## Ba2InPbP [P2_1/m, monoclinic], (010) surface plane, 9.5 Å film
r²SCAN results
electron affinity: 3.13 eV